Within rev-vdW-DF2//r2SCAN+rVV10, the etch step (*Ge)2(*GeBr)GeBr → the surface without it + GeBr2(g) (GeBr2 leaving, with its neighbour's Br) on (2×1)-reconstructed Ge(100) carrying one Br on every dimer atom (1.28 nm^2 surface supercell) (remark: r2SCAN+rVV10 missed its lab check on desorption; for the first to leave a perfect terrace) is found to have a ΔEr for forming the separated products of 2.75 eV and a reaction energy of the product desorption step of 0.78 eV.
Within r2SCAN+rVV10, the reaction AlMe2(OiPr) → AlMe2* + OiPr* (AlMe2(OiPr) = isopropoxodimethylaluminium) on clean molybdenum (110) surface (simulation cell cross-section 1.12 nm²) (remark: not checked against measurements; other bonds change too) is found to have an E(adsorbed products) − E(separated reactants) of -2.85 eV.
Within optB88-vdW//rev-vdW-DF2, the reaction TiNCl2* → TiCl2* + N* on N/Ti-terminated TiN(100) (remark: this method puts whole depositions too far uphill) is found to have a reaction energy E_rxn, non-interacting separate adsorbates of 2.76 eV.
the reaction CO* → C* + O* on Si-terminated tetragonal MoSi2(112) was studied in rev-vdW-DF2 (remark: not checked against measurements; the surface itself rearranges), where its reaction energy E_rxn, non-interacting separate adsorbates equals -0.61 eV.
the reaction BHCl* → BH* + Cl* on Ru(0001) was studied in RPBE//rev-vdW-DF2 (remark: not checked against measurements), where its reaction energy E_rxn, non-interacting separate adsorbates equals -0.40 eV.
Within HSE06-D3(BJ)//r2SCAN+rVV10, the reaction H* + H* → H2(g) (recombinative desorption) at the two atoms of one dimer (Si-H and Ge-H) on H-covered Si0.75Ge0.25(001)-2×1, strained to the lattice of Si (−1.0%) (2.36 nm² cell) (remark: not checked against measurements; one random arrangement of the alloy; other bonds change too; the surface rearranged as it relaxed) is found to have a ΔE to the non-interacting products (reaction energy) of 1.79 eV, a pre-desorption reaction energy (to adsorbed products) of 1.70 eV and an E_des (product) of 0.09 eV.
Within rev-vdW-DF2, silicon loss from adsorbed SiN(CH3)2 (SiN(CH3)2* → N(CH3)2* + Si*) on the Ni/Si-terminated NiSi(111) slab (remark: not checked against measurements) is found to have a reaction energy E_rxn, non-interacting separate adsorbates of -0.32 eV.
the reaction MoF6* + SiCl3* → MoF5* + SiCl3F* on the Si-terminated Mo3Si(110) surface was studied in r2SCAN+rVV10//rev-vdW-DF2 (remark: this method puts whole depositions too far uphill), where its reaction energy E_rxn, non-interacting separate adsorbates equals -0.41 eV.